Calculated properties

r2SCAN meta-GGA run on CdZnS2 (space group Pna2_1) finished: static dielectric constant = 8.8